Calculated properties

Ba<sub>3</sub>V<sub>2</sub>O<sub>3</sub>S<sub>4</sub> (P6<sub>3</sub>, #173), (10-11) surface plane, top layer BaS, then V, from the bulk band edges by DFT (r2SCAN) -> VBM depth below vacuum 3.61 eV